Q: What does HSE06 give for the calcium magnesium titanium oxide CaMgTi2O6 (space group R3)?
A: The heat of formation is -3.20 eV/atom.

Task: estimate the r2SCAN+SOC result for CsLaIn2Br6 (space group R3).
Answer: heat of formation -1.71 eV/atom

Task: estimate the LDA result for Zr2Au3 (space group P4/nmm) (remark: doubtful: it includes the strain energy of another functional's geometry).
Answer: heat of formation -0.65 eV/atom

Q: What does r2SCAN give for TiWPtCu (space group Pmmm)?
A: The heat of formation is -0.23 eV/atom.

Task: estimate the r2SCAN result for ZnSrOTe (space group P6_3mc).
Answer: heat of formation -1.84 eV/atom

Q: What does vdW-DF3-opt2 give for the Ti-Ir compound Ti5Ir (space group P4/mmm)?
A: The heat of formation is -0.32 eV/atom.

Task: estimate the r2SCAN result for Zr2Ru (space group P-3m1).
Answer: heat of formation -0.32 eV/atom

Task: estimate the r2SCAN result for CdHgSeTe (space group P-6m2) (remark: doubtful: it includes the strain energy of another functional's geometry).
Answer: heat of formation -0.32 eV/atom

Q: What does SevenNet-l3i5 (machine-learned potential) give for the lutetium aluminum silicide LuAlSi (space group I4_1md)?
A: The heat of formation is -0.51 eV/atom.

Task: estimate the HSE06 result for Zr2Si3C4Ge (space group I-4m2).
Answer: heat of formation 0.10 eV/atom

Task: estimate the LDA result for the magnesium cadmium zinc selenide MgCdZn3Se5 (space group R3m).
Answer: heat of formation -0.73 eV/atom

Q: What does PBEsol give for the rubidium aluminum sulfide RbAlS2 (space group Ama2)?
A: The heat of formation is -1.30 eV/atom.

Task: estimate the BLYP+D3(BJ) result for Sr2CsO6I (space group R3).
Answer: heat of formation -2.00 eV/atom

Q: What does r2SCAN give for Sn2Pb5S5Se2 (space group R3m)?
A: The heat of formation is -0.61 eV/atom.

Q: What does RPA@r2SCAN give for HfSSe (space group P3m1)?
A: The heat of formation is -1.66 eV/atom.

Task: estimate the PET-OMat-S (machine-learned potential) result for the Au-Zn compound Au4Zn (space group I4/mmm).
Answer: heat of formation -0.11 eV/atom

Task: estimate the PET-MAD-S 1.6 (machine-learned potential) result for the gallium indium nitride GaInN2 (space group Pmn2_1).
Answer: heat of formation -0.35 eV/atom

Task: estimate the PET-OMat-S (machine-learned potential) result for Ti3Mo2Ni (space group P4/mmm).
Answer: heat of formation -0.19 eV/atom

Q: What does r2SCAN give for BaIn4Ge2Si (space group P4/mmm)?
A: The heat of formation is -0.12 eV/atom.

Q: What does r2SCAN give for the tungsten aluminum selenide WAlSe4 (space group C2/m)?
A: The heat of formation is -0.53 eV/atom.

Task: estimate the r2SCAN+D4 result for the rubidium gold sulfide RbAuS (space group Cmcm) (remark: doubtful: it includes the strain energy of another functional's geometry).
Answer: heat of formation -0.89 eV/atom

Q: What does MACE-MPA-0 (machine-learned potential) give for the Ba-Zn-Au compound Ba4ZnAu (space group P4/mmm)?
A: The heat of formation is -0.25 eV/atom.

Task: estimate the r2SCAN result for beta1-AlCu3 (space group Fm-3m).
Answer: heat of formation -0.19 eV/atom
Measurements on AlCu3 (phase not stated) find a formation enthalpy of -16.8 kcal/mol (298 K).

Q: What does PBEsol give for the zirconium tin telluride ZrSnTe (space group P4/nmm)?
A: The heat of formation is -0.77 eV/atom.